Computed values

Calculations on Sc3Sn in Pm-3m (on the lattice of Ti3Sn) with WC yield a density of states N(E) averaged over approximately E<sub>F</sub> ± 0.2 eV of 1.479 states/eV per atom and a mean Fermi speed of 2.175 10⁵ m/s.
With r²SCAN+D3(BJ), we obtain for FGeI<sub>3</sub> in Pnma (at 4.5 GPa) a m<sub>e</sub>* of 0.61 mₑ.